First-principles data

When an O atom (bonded to 1 In, 1 Ga and 2 Zn; 2.81 Å from the defect) at interstitial H (charge -1; as H on metal; nearest metals Zn at 1.6 Å, Zn at 1.7 Å, Zn at 2.5 Å, Zn at 2.9 Å and Zn at 3.1 Å) in amorphous InGaZnO4 of low density (5.53 g/cm³) is calculated with HSE06 on r²SCAN geometries (remark: such values missed their lab check; a learned potential made the glass; usually not the lowest form at this charge; includes a lasting rearrangement of the glass), the C_Q (e²qQ/h) of ¹⁷O is 3.87 MHz.